First-principles data

[PBE+D3(BJ)] InGaPBi (space group R3m): N(E) within ~0.2 eV of EF = 0.054 states/eV per atom
[PBEsol] Cu2LaSi2 (space group I4/mmm), +4.5% uniaxial strain along [110]: atomic volume = 16.9 Å3/atom
[HSE03] TiZrBa2O6 (space group P4mm), +2% uniaxial strain along [100], other dimensions held: calculated direct band gap = 3.771 eV
[r2SCAN] CsCl-type PdMn (remark: not the ground state): N(E) within ~0.2 eV of EF = 0.475 states/eV per atom, average Fermi velocity = 7.037 10⁵ m/s, spin polarisation near the Fermi level = -35.67 %, maximum atom-resolved spin moment = 4.152 μB [experiment: PdMn (P4/mmm): ordered moment 4.4 μB (for Mn, neutron diffraction)]
[GFN1-xTB (tight binding)] ordered AlAs0.5P0.5 (space group P3m1), -1.5% biaxial strain in the (10-10) plane: E(ε) − E(0) = 3.982 meV atom⁻¹, average in-plane stress (tensile positive) = -2.008 GPa
[PBEsol0] titanium(IV) oxide (space group P3_121), at 5 GPa: calculated energy gap = 5.85 eV [experiment: TiO2 (phase not stated) at ambient pressure: band gap 3.03 eV (0 K, direct)]
[PBEsol] B4As3Sb (space group Cm), -3% biaxial strain in the (001) plane, other dimensions held (remark: doubtful): static εr = 10.5
[PBE] InYN2 (space group P4/mmm): c44 = 104.2 GPa
[rSCAN] MoReTa2P4 (space group P3m1) (remark: doubtful: it includes the strain energy of another functional's geometry): formation energy per atom = -0.72 eV per atom
[CHGNet 0.3.0 (machine-learned potential)] ordered NiGe0.5Si0.5 (space group P2_1/m): atomic volume = 12.9 Å3/atom
[PBEsol] AuAgCo2 (space group P-6m2), +2.25% uniaxial strain along [1-100]: atomic volume = 14.1 Å3/atom
[PBEsol] TiZrSrBaO6 (space group Pmm2) (remark: doubtful): directional harmonic mean hole mass ⟨1/mh*⟩⁻¹ = 1.409 m_0
[PBE] ordered Cd0.5Zn0.5S (space group Pmc2_1): unit-cell parameter a = 3.996 Å, b-axis lattice constant = 6.997 Å, lattice parameter c = 6.579 Å, ρ = 4.368 g/cm³, nearest-neighbor distance averaged over all atoms = 2.411 Å
[PBE+U] FeCoRbF6 (space group C2/m): formation energy per atom = -2.69 eV per atom
[PET-OMat-S+D3(BJ) (machine-learned potential)] InGaAl2N4 (space group P3m1), -2% biaxial strain in the (0001) plane: atomic volume = 11.6 Å3/atom
[LDA] LaCsSi4 (space group Pmmm) (remark: doubtful: it includes the strain energy of another functional's geometry): formation energy per atom = -0.27 eV per atom